Simulation summary

| Crystal | Case | Functional | Remark | Result |
|---|---|---|---|---|
| 4H-SiC(0001) with single-bilayer steps and hydrogen passivation everywhere but the reaction site | reaction N2(g) → N2* (addition to dangling bonds; one N atom bonds to each site) at an atom of a step's edge and a top atom bonded to it (bare C and bare Si), surface cell area 2.62 nm² | rev-vdW-DF2//r²SCAN+rVV10 | not checked against measurements | adsorption energy before reaction (negative if bound) -0.19 eV; energy of the product relative to the separated reactants 0.76 eV |
| otherwise H-covered Si(001)-2×1 with rebonded SB steps | reaction Sb(CH3)3(g) → Sb(CH3)2* + CH3* (dissociative adsorption) at two neighbouring rebonded atoms at a step's foot (bare Si and bare Si), 4.73 nm² cell | r²SCAN+rVV10 | not checked against measurements | adsorption energy before reaction (negative if bound) -1.45 eV; energy of the product relative to the separated reactants -3.08 eV |
| Si3N4(0001) (β phase) covered by NH2 at 6.0 per nm² and NH at 6.0 per nm² | etch step (*N)2SiF2 + H2O(g) → (*N)SiF2(OH) + *NH (H2O breaking the Si-N back bond; once the site has reacted with 1 HF; the site also has a dative bond to *NH2), surface unit cell of 1.50 nm² | HSE06-D3(BJ)//r²SCAN+rVV10 | not checked against measurements | adsorption energy before reaction (negative if bound) -0.55 eV; E(product) − E(separated reactants) -0.54 eV |
| (0001) surface of fluorinated α-Al2O3, 15.3 F atoms/nm² | ligand transfer F* + Si(CH3)4 → CH3* + SiF(CH3)3, which hands CH3 to a top Al atom (originally bonded to 3 O and 3 F), surface unit cell of 1.37 nm² | ωB97M-V//r²SCAN+rVV10 | not checked against measurements | adsorption energy before reaction (negative if bound) -0.30 eV; reaction energy from the separated reactants to the separated products, in the surface's lowest form found 1.27 eV |
| ZnF2(110) | ligand transfer F* + SiHCl(CH3)2 → Cl* + SiHF(CH3)2, which hands Cl to a top Zn atom (originally bonded to 5 F), 1.65 nm² cell | r²SCAN+rVV10 | not checked against measurements | adsorption energy before reaction (negative if bound) -1.16 eV; ΔE (separated reactants → separated products) -0.50 eV; E(adsorbed products) − E(separated reactants) -1.15 eV; desorption energy (E_des) of the gas-phase product 0.65 eV; reaction energy from the separated reactants to the separated products, in the surface's lowest form found -0.65 eV |
| adsorbate-free amorphous HfO2 | etch step *HfBr3 + HBr(g) → *HfBr3-Br + H (on 1 O) (HBr splitting its H-Br bond; once the site has reacted with 3 HBr), surface unit cell of 1.19 nm² | RPBE//r²SCAN+rVV10 | not checked against measurements; one patch of a glass that a learned potential made | adsorption energy before reaction (negative if bound) 0.12 eV |
| Si0.5Ge0.5(100)-(2×1), with one H on each dimer atom | etch step (*Ge)(*GeH)(*Si)SiH + HCl(g) → (*Ge)(*GeH)(*Si)SiCl + H2(g) (HCl replacing H), at a site where one Si atom starts bonded to H at 1.49, Si at 2.36, Ge at 2.40, Ge at 2.45 Å, 1.22 nm² cell | ωB97M-V//r²SCAN+rVV10 | not checked against measurements; one random arrangement of the alloy | adsorption energy before reaction (negative if bound) -0.18 eV; ΔE (separated reactants → separated products) -0.81 eV; E(adsorbed products) − E(separated reactants) -0.86 eV; desorption energy (E_des) of the gas-phase product 0.05 eV |
| clean Ge(001)-2×1 | reaction C2H4(g) → C2H4* (addition to dangling bonds; one C atom bonds to each site) at the two atoms of one dimer (bare Ge and bare Ge), 2.56 nm² cell | rev-vdW-DF2//r²SCAN+rVV10 | not checked against measurements | adsorption energy before reaction (negative if bound) -0.58 eV; energy of the product relative to the separated reactants -1.03 eV |
| α-cristobalite SiO2(101) with 4.9 single Si-OH groups per nm² | reaction O-Hf(C5H5)(NMe2)2* + O3 → O-Hf(C5H5)(NMe2)(NMeCH2-OOOH)* (oxidant's insertion; following O-H* + HfCp(NMe2)3 → O-Hf(C5H5)(NMe2)2* + HNMe2; the grafted Hf is bonded to one O of the surface), surface cell area 1.63 nm² | rev-vdW-DF2//r²SCAN+rVV10 | not checked against measurements; an electron probably moves on adsorption; the surface has already gained unpaired spins | adsorption energy before reaction (negative if bound) -0.77 eV |
| unpassivated MgO(100) surface | etch step NF3(g) → F (on 1 Mg) + NF2 (on 3 Mg and 1 O) (NF3 breaking its N-F bond), 1.41 nm² supercell | r²SCAN+rVV10 | not checked against measurements | reactant adsorption energy (negative if bound) -0.34 eV; E(product) − E(separated reactants) -0.87 eV |
| unpassivated GaN(10-10) surface | etch step PF3(g) → F (on 1 Ga) + PF2 (on 1 Ga and 1 N) (PF3 breaking its P-F bond), 0.99 nm² supercell | r²SCAN+rVV10 | not checked against measurements; the path starts from an adduct | reactant adsorption energy (negative if bound) -0.79 eV |
| hydroxylated β-Ga2O3(010), with 5.8 terminal OH and 5.8 bridging OH per nm² | reaction (O)2GaMe* + H2O → (O)2Ga(OH)* + CH4 (co-reactant's ligand exchange; following O-H* + GaMe3 → O-GaMe2* + CH4 and then O-H* + O-GaMe2* → (O)2GaMe* + CH4; the grafted Ga is bonded to two O and two OH of the surface), 1.37 nm² cell | ωB97M-V//r²SCAN+rVV10 | not checked against measurements | adsorption energy before reaction (negative if bound) -1.13 eV; energy of the separated products relative to the separated reactants -0.43 eV; E(separated products, best site found) − E(separated reactants) -0.81 eV; reaction energy excluding product desorption (separated reactants to adsorbed products) -0.71 eV; E_des of the gaseous product 0.27 eV |
| bare (110) facet of InP | etch step *InF + F2(g) → *InF-F + F (on 1 P) (F2 splitting its F-F bond; once the site has reacted with 1 F2), surface unit cell of 1.47 nm² | RPBE//r²SCAN+rVV10 | not checked against measurements | adsorption energy before reaction (negative if bound) -0.02 eV; E(product) − E(separated reactants) -5.17 eV |
| otherwise clean GaAs(110) | reaction PH3(g) + CH3* → PH2* + CH4(g) (exchange with a surface group; the molecule's H atom bonds to the surface group's C atom, and the rest of the molecule stays on the surface) at a surface Ga atom, a neighbouring As bears H, 1.35 nm² cell | ωB97M-V//r²SCAN+rVV10 | not checked against measurements | adsorption energy before reaction (negative if bound) -0.87 eV; energy of the separated products relative to the separated reactants -0.66 eV; reaction energy excluding product desorption (separated reactants to adsorbed products) -0.93 eV; E_des of the gaseous product 0.27 eV |
| HfF4(100) surface | ligand transfer F* + Ga(NMe2)3 → NMe2* + GaF(NMe2)2, which hands NMe2 to a top Hf atom (originally bonded to 6 F), surface unit cell of 1.52 nm² | rev-vdW-DF2//r²SCAN+rVV10 | not checked against measurements | adsorption energy before reaction (negative if bound) -2.12 eV; ΔE (separated reactants → separated products) 0.01 eV; E(adsorbed products) − E(separated reactants) -1.61 eV; desorption energy (E_des) of the gas-phase product 1.62 eV |
| AlN (10-10) surface, NH2:Al = 1:1 and H:N = 1:1 in the top layer, NH2 on Al and H on N | reaction N-AlEt2* + NH3 → N-AlEt(NH2)* + C2H6 (co-reactant's ligand exchange; following N-H* + AlEt3 → N-AlEt2* + C2H6; the grafted Al is bonded to one N and one NH2 of the surface), surface cell area 0.93 nm² | ωB97M-V//r²SCAN+rVV10 | not checked against measurements | adsorption energy before reaction (negative if bound) -0.42 eV; energy of the separated products relative to the separated reactants -0.61 eV; E(separated products, best site found) − E(separated reactants) -1.23 eV; reaction energy excluding product desorption (separated reactants to adsorbed products) -0.93 eV; E_des of the gaseous product 0.32 eV |